Within r2SCAN, γ-bismuth stannate is found to have a volume of 13.6 Å³/atom.
Within HSE06, strontium substituting for hafnium in ordered Hf0.5Zr0.5O2 (space group Pc) (chemically ordered alloy) (remark: the host may rearrange around Sr_Hf(+2); the host may rearrange around Sr_Hf(+1)) is found to have a transition level above valence band (+2/+1) of 0.59 eV and a transition level below conduction band (+2/+1) of 4.99 eV.